DFT results

formula  symmetry  case  expt.  method  result
Pd2SO  Fmmm  -  -  DFT (PBEsol)  average volume per atom 15.1 Å³ per atom
SrGeNb2O8  C2/m  -  -  rev-vdW-DF2  average volume per atom 15.2 Å³ per atom
strontium disulfide  Immm  -  -  PBEsol on HSE06 bands + SOC  mean mobility of electrons over crystal directions at 300 K 19.01 cm² V⁻¹ s⁻¹
SrAuZn  Imma  -  -  PET-OMat-S (machine-learned potential)  average volume per atom 23.3 Å³ per atom
Hg3ZnSeSTe2  Amm2  -  -  r2SCAN meta-GGA  calculated density 7.219 g/cm^3; mean nearest-neighbour (NN) spacing 2.587 Å; length of lattice vector a 4.362 Å; lattice constant b 8.810 Å; lattice constant c 12.37 Å; average nearest-neighbor distance around Se (CN = 4) 2.625 Å
Al$_2$Cu$_2$SeS$_3$  C2  -  -  DFT (PBEsol)  average volume per atom 18.8 Å³ per atom
Al$_3$InN$_4$  Amm2  +1.5% biaxial strain in the (001) plane  -  r2SCAN meta-GGA  average volume per atom 11.8 Å³ per atom
wurtzite cadmium selenide  -  at 0.5 GPa  CdSe (hexagonal, P63mc) at ambient pressure: band gap 1.7 eV  HSE06 hybrid DFT  calculated minimum direct band gap 1.585 eV